Calculated properties

Task: estimate the r2SCAN meta-GGA result for Au on Ti's site in amorphous Ti42Si8N50 (mean over sites) (remark: not checked against measurements; a learned potential made the glass; some hops differ from the host atom's; some hops don't start from their lowest state; other atoms move most in some hops; sites were chosen for an easy hop of the host's atom).
Answer: activation energy of the vacancy hop relative to that of Ti itself (difference in barriers minus vacancy binding) -0.64 eV